Compound, System, Theory, Remark, Sublimation enthalpy at 298 K [kJ/mol]
solid MgNb2(C2H6O)2(OEt)12 (C2H6O has SMILES CCO), "molecular crystal, space group P-1, 1 formula unit per primitive cell, disorder removed by choosing one ordered configuration", r2SCAN-D4//rev-vdW-DF2, the same calculation in rev-vdW-DF2 missed its lab check on differences between like compounds, 146.2
sublimation 1/2 Al2(C8H15N2)2(Et)4(s) → AlC12H25N2(g) (C8H15N2 has SMILES CCC(C)N=C1CCC[N-]1), "molecular solid, P21/c, 2 f.u. per primitive cell", r2SCAN+rVV10//rev-vdW-DF2, the same calculation in rev-vdW-DF2 missed its lab check on differences between like compounds, 140.4
solid Mn(C14H23)2 (C14H23 has SMILES CC(C)c1cc(C(C)C)c(C(C)C)[cH-]1), "molecular crystal, space group P-1, Z = 1 in the primitive cell", r2SCAN+rVV10//rev-vdW-DF2, the same calculation in rev-vdW-DF2 missed its lab check on differences between like compounds, 151.2
sublimation Ga2(C7H10F6NO2)2(Me)4(s) → Ga2(C7H10F6NO2)2(Me)4(g) (C7H10F6NO2 has SMILES COCCNCC([O-])(C(F)(F)F)C(F)(F)F), "molecular crystal, sp. gr. P21/c, Z(primitive) = 2, assumed isotypic with the In analogue", r2SCAN+rVV10//rev-vdW-DF2, "the same calculation in rev-vdW-DF2 missed its lab check on differences between like compounds; the molecule's bonds changed as the crystal relaxed, so its structure may be wrong; the molecule's bonding changes as it leaves the crystal", 177.6